Compound & Space group & System & Functional & Remark & Result & lab value \\
\hline
TaNbC2 & P-6 & -1.6% biaxial strain in the (0001) plane & LAK & - & DOS within ~0.4 eV of E$_F$ 0.404 states/eV per atom & - \\
tetragonal Cs1 F6 Rb2 Sc1 & #87 & +2.4% biaxial strain in the (110) plane & GGA-PBEsol & doubtful & reciprocal of the direction-averaged inverse hole effective mass 3.451 m₀ & - \\
hexagonal Ba1 Pb1 Se6 V2 & #187 & at 2 GPa & GGA-PBE & - & mean atomic volume 23.7 Å³/atom & - \\
tetragonal Se4 Sn1 Zr1 & #82 & +2% biaxial strain in the (001) plane & r²SCAN & - & out-of-plane strain ε$_⊥$ for the (001) orientation -2.165 % & - \\
orthorhombic Ag7 Cu5 Sb1 Sn3 & #25 & +3.38% shear strain between [001] and [010] & GGA-PBE & - & calculated E$_g$ 0.00 eV & - \\
Pd1 Pt1 S2 Se2 & - & freestanding sheet, -0.8% biaxial strain in its plane & GGA-PBE & - & E$_{vac}$ − E$_{CBM}$ 4.20 eV & - \\
monoclinic Cd2 Mo1 O7 Si1 & #8 & - & GGA-PBEsol & - & static ε$_r$ 10.8 & - \\
monoclinic C2 Li3 Na1 O6 & #12 & at 4 GPa & GLLB-SC & doubtful & reciprocal of the direction-averaged inverse hole effective mass 2.697 m₀ & - \\
trigonal Hg1 Pb2 Se3 & #164 & - & GGA-PBE & - & ρ 8.397 g/cm^3; ⟨d$_{NN}$⟩ 3.017 angstrom; lattice parameter a 4.320 angstrom; lattice parameter c 10.42 angstrom; average of the 6 shortest interatomic distances from the Hg site 2.947 angstrom & - \\
zinc-blende ZnS & - & - & GGA-PBEsol & - & calculated E$_g$ 2.07 eV & band gap 3.84 eV (β, zincblende) \\
Nb1 S8 W3 & - & freestanding sheet, +2.4% uniaxial strain along a shortest lattice vector, other dimensions held & GGA-PBEsol & - & DOS within ~0.2 eV of E$_F$ 0.278 states/eV per atom; elastic strain energy 6.643 meV per atom; σ$_{2D}$ (uniaxial, tensile positive) 3.101 N/m & - \\
tetragonal Co1 Cr1 Fe2 Ni8 & #123 & - & MACE-MPA-0 (machine-learned potential) & - & arithmetic mean of the Voigt and Reuss shear moduli 106.0 GPa; polycrystalline Young's modulus (Hill) 270.9 GPa; elastic constant C$_{11}$ 297.3 GPa; elastic constant C$_{12}$ 157.3 GPa; elastic constant C$_{13}$ 151.6 GPa; elastic constant C$_{33}$ 319.2 GPa & - \\
rhombohedral Pd2 Sc1 Sn2 Ta1 & #160 & - & GGA-PBE & - & enthalpy of formation -0.56 eV/atom & - \\
rhombohedral Ag1 Mn4 O8 & #166 & +2.4% uniaxial strain along [11-20] & GGA-PBEsol & - & largest single-site spin moment (m$_{max}$) 2.629 Bohr magnetons; elastic strain energy 4.602 meV per atom; σ (uniaxial, tension positive) 5.373 GPa & - \\
orthorhombic ordered Zr$_{1.5}$Hf$_{1.5}$N$_4$ & #44 & - & r²SCAN & - & average electron effective mass 0.30 m₀ & - \\
orthorhombic Sb2 W1 & #43 & - & GGA-PBE & - & ρ 10.02 g/cm^3; ⟨d$_{NN}$⟩ 2.707 angstrom; lattice parameter a 13.01 angstrom; cell parameter along the b axis 14.09 angstrom; lattice parameter c 6.186 angstrom; average of the 6 shortest interatomic distances from the W site 2.763 angstrom & - \\
hexagonal Be1 Hg1 S2 & #187 & - & PW91 & doubtful: it includes the strain energy of another functional's geometry & enthalpy of formation -0.34 eV/atom & - \\
tetragonal Al2 Ni1 Pt1 & #123 & - & DFT-LDA & - & calculated E$_g$ 0.00 eV & - \\
As1 Cl1 Mg1 Zn1 & - & freestanding sheet, -0.5% biaxial strain in its plane & HSE & doubtful & E$_{vac}$ − E$_{CBM}$ 3.59 eV & - \\
B2 PdMn & Pm-3m & - & GGA-PBEsol & - & DOS within ~0.4 eV of E$_F$ 0.592 states/eV per atom; largest single-site spin moment (m$_{max}$) 3.773 Bohr magnetons & PdMn (CuAuI type, P4/mmm): ordered moment 4.4 μB (for Mn, 298 K, neutron diffraction) \\
Hf1 S2 & - & freestanding sheet & HSEsol & - & E$_{vac}$ − E$_{CBM}$ 4.96 eV & - \\
orthorhombic ordered Hf$_{0.25}$Zr$_{0.75}$S$_2$ & #38 & - & GGA-PBEsol & doubtful & reciprocal of the direction-averaged inverse hole effective mass 0.348 m₀ & - \\
anatase TiO$_2$ & #141 & +3% biaxial strain in the (001) plane & GFN1-xTB (tight binding) & - & elastic strain energy 11.53 meV per atom; average in-plane stress (tensile positive) 5.933 GPa & - \\
cubic Al1 N1 & #216 & +2% biaxial strain in the (111) plane, other dimensions held & MACE-MPA-0+D3(BJ) (machine-learned potential) & - & elastic strain energy 13.51 meV per atom; average in-plane stress (tensile positive) 9.888 GPa & - \\
monoclinic N4 Nb1 O4 Ta3 & #8 & +3% biaxial strain in the (001) plane & mBJ & - & calculated lowest direct bandgap 2.877 eV & - \\
Na2LiScF6 & Fm-3m & - & r²SCAN & - & calculated lowest direct bandgap 7.103 eV & - \\
Ga1 P1 & - & freestanding sheet, on the lattice of InP & r²SCAN & doubtful & work function φ 5.95 eV & - \\
YIn4N5 & R-3m & - & PET-MAD-S 1.6 (machine-learned potential) & - & bulk elastic modulus 179 GPa & - \\
S8 Sn1 Ti2 Zr1 & - & freestanding sheet & MS2 & - & E$_{vac}$ − E$_{CBM}$ 5.76 eV & - \\
SnGe9 & Imm2 & at 2 GPa & GGA-PBE & doubtful & DOS within ~0.2 eV of E$_F$ 0.019 states/eV per atom & - \\
trigonal ordered MnSe$_{0.5}$Te$_{0.5}$ & #156 & - & MACE-MPA-0 (machine-learned potential) & not the ground state & bulk elastic modulus 39 GPa & - \\
Al6 S2 Se3 Te1 & - & freestanding sheet, on the lattice of Ga6TeSe3S2 & HSE06@PBE & - & calculated E$_g$ 2.71 eV & - \\